First-principles data

Task: estimate the rev-vdW-DF2 result for Au on W's site in free-standing monolayer 2H-WSe2 (remark: not checked against measurements).
Answer: formation energy of the uncharged defect relative to face-centred cubic gold and body-centred cubic tungsten 5.34 eV